First-principles data

* strontium-doped Hf0.5Zr0.5O2, antipolar orthorhombic phase (Pbca), 6.25% of cation sites doped, 3.12% of oxygen sites vacant as compensation, polar-phase (001) in-plane lattice, ε_∥ = +2%, this phase in its lowest-energy epitaxial orientation, single quasirandom Hf15Zr15Sr2O62 supercell: r2SCAN+rVV10 average AIM (Bader) charge of Sr 1.60 e, average AIM (Bader) charge of Hf 2.72 e, average AIM (Bader) charge of Zr 2.68 e, average AIM (Bader) charge of O -1.36 e